First-principles data

Formula & Space group & Case & Functional & Remark & Result \\
\hline
Al5InP2As4 & P3m1 & - & HSE06 & - & unit-cell edge length a 4.011 Å; cell parameter along the c axis 19.71 Å; crystallographic density D$_x$ 3.696 g/cc; average nearest-neighbour interatomic distance 2.439 Å; min. In–1NN distance 2.549 Å; longest In–X distance (X = first-shell neighbor) 2.551 Å \\
AlPt$_2$Ca$_2$ & Immm & - & r2SCAN & - & mean atomic volume 21.3 Å^3/atom \\
TaY$_3$O$_7$ & Cmcm & - & r2SCAN & doubtful & average electron effective mass 1.46 m₀ \\
ordered Si$_{0.5}$Ge$_{0.5}$O$_2$ & I$\bar{4}$ & [100], [001] shear strain component = +5.4% & HSE06 & - & average electron effective mass 0.53 m₀ \\